Simulation summary

At the DFT (r2SCAN) level, Mg4HfSiO8 [No. 12] (at 16 GPa) shows an average volume per atom of 9.8 A^3/atom. According to EAM (force field), CoPtNiAl [Pmmm] has a Voigt–Reuss–Hill shear modulus of 46.23 GPa, a Young's modulus E in the Hill approximation of 126.4 GPa, an isotropic Poisson ratio (VRH) of 0.367, a longitudinal wave velocity of the polycrystalline aggregate of 4.504 km/s, a shear sound speed (polycrystalline) of 2.063 km/s and a Θ_D (elastic) of 294.5 K. According to SevenNet-l3i5 (machine-learned potential), BiGaO3 [No. 161] has an average volume per atom of 12.5 A^3/atom. At the LAK level, WMo3 [No. 123] shows an average volume per atom of 16.3 A^3/atom. According to DFT (PBE), Zr2NbV2Re [C2/m] (-3% biaxial strain in the (010) plane) has an average DOS within approximately ±0.2 eV of the Fermi level of 1.087 states/eV per atom, a strain energy per atom of 25.59 meV per atom and a direction-averaged in-plane stress σ_ip (positive for tension) of -8.126 GPa. At the DFT (PBEsol) level, Ti2Nb3VN6 [P3m1] (+3% biaxial strain in the (0001) plane) shows an ε_zz (z normal to the (0001) plane) of -3.067 %. At the DFT (PBE) level, Sr2MgWO6 [Fm-3m] (remark: doubtful) shows an electron effective mass m* of 1.08 m₀. At the WC+SOC level, AgSn [No. 156] (remark: doubtful) shows an average DOS within approximately ±0.2 eV of the Fermi level of 0.429 states/eV per atom and a Fermi velocity averaged over the Fermi surface of 8.919 10⁵ m/s. According to PET-OMat-S (machine-learned potential), Li6MnO4 [No. 186] has a lowest optical-branch frequency at the BZ center (negative for an imaginary mode) of -172.1 cm-1. At the DFT (PBE) level, LaYTa2O8 [P2] (+0.8% biaxial strain in the (001) plane) shows a direction-averaged hole mass m_h (harmonic mean) of 2.442 m₀, a strain energy per atom of 0.881 meV per atom and a direction-averaged in-plane stress σ_ip (positive for tension) of 1.576 GPa. At the DFT (PBEsol) level, RuPdNiSi6 [No. 156] (remark: doubtful: it includes the strain energy of another functional's geometry) shows a formation energy per atom of -0.36 eV atom⁻¹. At the DFT (r2SCAN) level, Zn3InPAs2 [No. 187] shows an average DOS within approximately ±0.2 eV of the Fermi level of 0.385 states/eV per atom.